Task: estimate the rev-vdW-DF2 result for the band of the Si-O stretch of OH bonded to Si (mixed with the bend of OH bonded to Si; motion of the slab's own bonds; 9 modes per cell) at the reacting site before the step O-H* + Si(nPr)(OMe)3 → O-Si(nPr)(OMe)2* + MeOH on α-cristobalite SiO$_{2}$(101) with a single-silanol density of 4.9 nm⁻² (lateral cell size 1.6 nm²) (remark: not checked against measurements).
Answer: IR intensity per cell with the field normal to the surface 630 km/mol